Simulation summary

AlIn$_2$P$_3$ (Cmcm, no. 63) by hybrid DFT (HSE06) (remark: doubtful: it includes the strain energy of another functional's geometry) → E$_f$ -0.08 eV/atom
PtMg7 (Fm-3m) by DFT-PBEsol → E$_f$ -0.15 eV/atom
Ba$_2$CaOP$_2$Sr (Cmcm, no. 63) by SevenNet-0 (machine-learned potential) → E$_f$ -1.64 eV/atom
RbCaCO3F (P-6m2) by r2SCAN+D3(BJ) (remark: doubtful: it includes the strain energy of another functional's geometry) → E$_f$ -2.65 eV/atom
MgSc5Ni3Au3 (Imm2) by DFT (r2SCAN) → E$_f$ -0.61 eV/atom
As$_3$Ga$_4$InSb$_2$ (Imm2, no. 44) by MACE-MPA-0 (machine-learned potential) → E$_f$ -0.23 eV/atom
Hf$_2$NbS$_8$Sn (P2/m, no. 10) by DFT (r2SCAN) (remark: doubtful: it includes the strain energy of another functional's geometry) → E$_f$ -1.29 eV/atom
BaGeIr (P4/nmm, no. 129) by BLYP (remark: doubtful: it includes the strain energy of another functional's geometry) → E$_f$ -0.55 eV/atom
Ba$_4$I$_2$PtS (P2/m, no. 10) by hybrid DFT (HSE06) (remark: doubtful: it includes the strain energy of another functional's geometry) → E$_f$ -1.61 eV/atom
CdF$_6$Ni (R$\bar{3}$, no. 148) by hybrid DFT (HSE06) → E$_f$ -1.85 eV/atom
GeNZr$_3$ (Cmcm, no. 63) by PET-OMAD-S (machine-learned potential) → E$_f$ -1.32 eV/atom
CuPt$_{12}$Ti$_3$ (P4/mmm, no. 123) by DFT-PBEsol → E$_f$ -0.72 eV/atom